{"compound": "wurtzite AlN", "system": "Ge_Al–O_N complex, charge +1, spin 1/2, about Cs symmetry, nucleus: Al with 1 O at 1.83 Å and 3 N at 1.86 to 1.89 Å, 3.29 Å from the atom with the most spin, mean of 2 alike", "method": "hybrid DFT (HSE06)", "remark": "this charge is never the stable one; the isotropic part lacks core polarization", "²⁷Al isotropic hyperfine coupling constant [MHz]": -4.68, "²⁷Al anisotropic hyperfine constant b (A∥ = a + 2b) [MHz]": 0.74}